Computed values

HSE06 on r²SCAN geometries gives a Ga atom (bonded to 4 O; 2.69 Å from the defect) at interstitial H (charge +1; as a hydroxyl; nearest metals Zn at 2.3 Å, Zn at 2.4 Å, Zn at 2.5 Å, In at 2.5 Å and In at 2.7 Å) in InGaZnO4 in the amorphous state (remark: such values missed their lab check; a learned potential made the glass) a C_Q(⁷¹Ga) of 17.4 MHz.